Computed values

| Compound | Symmetry | System | Theory | Remark | Result |
|---|---|---|---|---|---|
| monoclinic Co2Pt(100) surface | C2/m | t_film = 15.4 Å | PBEsol | - | density of states within about 0.2 eV of the Fermi level 1.160 states/eV per atom; spin polarisation near the Fermi level -67.43 %; largest spin moment on one atom 2.004 μB |
| orthorhombic AlCaGa2(001) surface | Pnma | t_film = 16.7 Å | HISS | - | density of states within about 0.2 eV of the Fermi level 0.202 states/eV per atom |
| tetragonal ordered Hf0.5Ti0.5N(001) surface | I41/amd | t_film = 4.4 Å | LDA | - | density of states within about 0.2 eV of the Fermi level 0.493 states/eV per atom |
| Fe3MnPdPt | - | film, in (110) orientation,, ~8 Å thick, indexed on the ordered crystal's axes, outermost Mn replaced by Ni | r2SCAN | - | density of states within about 0.2 eV of the Fermi level 0.609 states/eV per atom; spin polarisation near the Fermi level -53.45 %; largest spin moment on one atom 3.675 μB |
| tetragonal Al2CaCu2 | P4/nmm | - | HSE06 | doubtful | density of states within about 0.2 eV of the Fermi level 0.381 states/eV per atom |
| monoclinic MnS6V2 | C2/m | - | r2SCAN+D3(BJ) | - | density of states within about 0.2 eV of the Fermi level 0.535 states/eV per atom; spin polarisation near the Fermi level 34.96 %; largest spin moment on one atom 3.019 μB |
| Ga2Ti | - | film, in (001) orientation,, thickness t ≈ 12 Å | LDA | - | density of states within about 0.2 eV of the Fermi level 0.416 states/eV per atom |
| Y5GeTe4 | I4/m | (001) surface, 6.0 Å film | LDA | - | density of states within about 0.2 eV of the Fermi level 0.554 states/eV per atom |
| tetragonal Mg4ScSe5(110) surface | I4/mmm | t_film = 10.8 Å | r2SCAN | - | density of states within about 0.2 eV of the Fermi level 0.329 states/eV per atom |
| cubic In2NNi6(111) surface | Fm-3m | t_film = 8.7 Å | LDA | - | density of states within about 0.2 eV of the Fermi level 0.762 states/eV per atom |
| monoclinic MoTa(010) surface | C2/m | t_film = 4.5 Å | HISS+SOC | - | density of states within about 0.2 eV of the Fermi level 0.845 states/eV per atom |
| hexagonal Al3Ge2Mg3Pt | P-62m | - | v2-sregTM | - | density of states within about 0.2 eV of the Fermi level 0.212 states/eV per atom |
| CuIrTi4 | - | film, in (110) orientation,, thickness t ≈ 8 Å | PBEsol | - | density of states within about 0.2 eV of the Fermi level 1.111 states/eV per atom |
| AsHfRh | - | film, in (10-10) orientation,, ~11 Å thick, indexed on the ordered crystal's axes, outermost Hf replaced by Cr | HSE06 | - | density of states within about 0.2 eV of the Fermi level 0.352 states/eV per atom; spin polarisation near the Fermi level -1.44 %; largest spin moment on one atom 3.711 μB |
| tetragonal Ag2La3Zn(110) surface | P4/mmm | t_film = 10.6 Å | vdW-DF2 | - | density of states within about 0.2 eV of the Fermi level 1.198 states/eV per atom |
| monoclinic Nb2Ru5Ti3(110) surface | P2/m | t_film = 11.2 Å | optB88-vdW | - | density of states within about 0.2 eV of the Fermi level 0.715 states/eV per atom |
| orthorhombic AsCoMg(010) surface | Pnma | t_film = 5.9 Å | r2SCAN | - | density of states within about 0.2 eV of the Fermi level 0.863 states/eV per atom |
| trigonal GeS2Sc3(11-20) surface | P-3m1 | t_film = 5.6 Å | r2SCAN+SOC | - | density of states within about 0.2 eV of the Fermi level 0.628 states/eV per atom |
| tetragonal AgCuIn8Ni2(110) surface | P422 | t_film = 4.6 Å | BEEF-vdW | doubtful | density of states within about 0.2 eV of the Fermi level 0.619 states/eV per atom |
| Ag2Zn3Ga2 | C2/m | (001) surface, 19.6 Å film | PBEsol | - | density of states within about 0.2 eV of the Fermi level 0.289 states/eV per atom |
| monoclinic Al5Ti2(100) surface | C2/m | t_film = 17.0 Å | r2SCAN | - | density of states within about 0.2 eV of the Fermi level 0.664 states/eV per atom |
| CGaZr2 MAX phase | - | - | PBEsol | - | density of states within about 0.2 eV of the Fermi level 0.356 states/eV per atom; shear modulus (Hill average) 94.98 GPa; Young's modulus (Hill average) 231.7 GPa; elastic constant C11 283.9 GPa; elastic constant C12 74.42 GPa; elastic constant C13 73.33 GPa |
| hexagonal AsC2GeZr4 | P-6m2 | - | HSE03 | - | density of states within about 0.2 eV of the Fermi level 0.323 states/eV per atom |
| AgAl4 | I4/mmm | (101) surface, 8.5 Å film | PBEsol | doubtful | density of states within about 0.2 eV of the Fermi level 0.382 states/eV per atom |